Q: What does PBEsol give for the point defect Al_Co in monoclinic Nb2CoSi2 in C2/m (on 1 of 6 sublattice sites)?
A: The electronic density of states near the Fermi level (within about 0.4 eV) is 0.514 states/eV per atom.

Q: What does r2SCAN+SOC give for monoclinic AlNb2C in Cm (remark: doubtful: the average over energy may be far from the value at the Fermi level itself, and can even change the other way)?
A: The electronic density of states near the Fermi level (within about 0.4 eV) is 0.332 states/eV per atom.

Task: estimate the PBEsol result for the point defect V_Ni^0 (site 2 of 2) in rhombohedral CaNi2RuO6 in R3 (supercell size: 40 atoms) (remark: doubtful: the cell isn't fully relaxed).
Answer: electronic density of states near the Fermi level (within about 0.4 eV) 0.516 states/eV per atom, spin polarisation of the electronic states near the Fermi level 8.60 %, total spin magnetic moment of the cell 7.787 μB and highest spin magnetic moment among all atomic sites 1.169 μB

Task: estimate the HSE06 result for Sc2ZnGa in P4/mmm.
Answer: electronic density of states near the Fermi level (within about 0.4 eV) 0.460 states/eV per atom

Task: estimate the r2SCAN result for the point defect Ga_Ti^0 (next to 2 Ga, 4 Ir and 8 Ti) in tetragonal Ti5IrGa2 in I4/mmm (supercell size: 32 atoms).
Answer: electronic density of states near the Fermi level (within about 0.4 eV) 0.787 states/eV per atom

Q: What does HSE06 give for the point defect Pd_Ni in hexagonal TaNi in P63/mmc (on 1 of 18 sublattice sites)?
A: The electronic density of states near the Fermi level (within about 0.4 eV) is 0.733 states/eV per atom.

Task: estimate the r2SCAN result for S substituting for Se in Sc4As3Se in Cmmm (1 in 4).
Answer: electronic density of states near the Fermi level (within about 0.4 eV) 0.260 states/eV per atom

Task: estimate the r2SCAN result for the point defect H_i^0 in rhombohedral Ca2SnBiO6 in R3 (supercell size: 30 atoms).
Answer: electronic density of states near the Fermi level (within about 0.4 eV) 0.061 states/eV per atom

Task: estimate the MS2 result for Ba2Ga3Si in P-6m2.
Answer: electronic density of states near the Fermi level (within about 0.4 eV) 0.557 states/eV per atom

Q: What does PBEsol give for monoclinic MgZr3Sc3Sn in Pm?
A: The electronic density of states near the Fermi level (within about 0.4 eV) is 1.242 states/eV per atom, the arithmetic mean of the Voigt and Reuss shear moduli is 40.48 GPa, the Hill-averaged Young's modulus is 103.7 GPa, the ω_max(Γ) of the simulation cell is 258.5 1/cm, the enthalpy of mixing ΔH_mix from the P-6m2 end members MgZr6Sn and MgSc6Sn is 28.59 meV/atom and the polycrystalline Poisson's ratio ν (Hill average) is 0.281.

Task: estimate the LDA result for monoclinic ordered Ba0.25Ca0.75Al2 in Cm.
Answer: electronic density of states near the Fermi level (within about 0.4 eV) 0.524 states/eV per atom

Q: What does PBEsol give for the point defect V_Sn^0 in tetragonal ordered CdSn0.5Ge0.5As2 in I-42m (supercell size: 32 atoms)?
A: The electronic density of states near the Fermi level (within about 0.4 eV) is 0.371 states/eV per atom.

Q: What does MS-B86bl give for Ti10Si7 in P-31m?
A: The electronic density of states near the Fermi level (within about 0.4 eV) is 0.686 states/eV per atom.

Task: estimate the r2SCAN result for Co2NiCuAl4 in Amm2.
Answer: electronic density of states near the Fermi level (within about 0.4 eV) 0.461 states/eV per atom

Task: estimate the optB88-vdW result for Cu substituting for Au in Sr8RhAu2 in C2/m (1 in 6).
Answer: electronic density of states near the Fermi level (within about 0.4 eV) 0.666 states/eV per atom

Q: What does r2SCAN give for the point defect V_Rh^0 in cubic RhCoAl2 in Fm-3m (supercell size: 32 atoms)?
A: The electronic density of states near the Fermi level (within about 0.4 eV) is 0.302 states/eV per atom.